Computed values

DFT (PBEsol) predicts that InGa3N4 (Amm2) (+2% biaxial strain in the (001) plane, other dimensions held) has a strain energy per atom of 9.943 meV per atom and a mean in-plane stress (negative in compression) of 6.860 GPa.
r2SCAN+D3(BJ)-ATM gives VRuPtAu (Pmmm) (remark: doubtful) a DOS within ~0.2 eV of EF of 0.752 states/eV per atom, a ⟨vF⟩ of 3.321 10⁵ m/s, a spin polarization near EF of 71.20 % and a largest atomic spin magnetic moment of 1.651 μB.
DFT-LDA gives Sr3Ga2O6 (I4/mmm) a harmonic mean of the directional hole effective masses of 1.064 m0, a shear modulus (VRH average) of 62.68 GPa, an E_Hill of 163.0 GPa, a C11 of 200.9 GPa and a C12 of 151.1 GPa.
HSE06 hybrid DFT predicts that Mg2ScCu3 (P4/mmm) (on the lattice of Mg2ScPd3) has a DOS within ~0.2 eV of EF of 0.356 states/eV per atom.